Calculated properties

Q: What does r2SCAN+rVV10 give for lone molybdenum adatom on suspended monolayer 1H-MoS2 with one oxygen dopant replacing an S atom of the upper face (most stable binding configuration)?
A: The Hirshfeld moment of Mo is 0.00 μB and the net spin moment is 0 μB.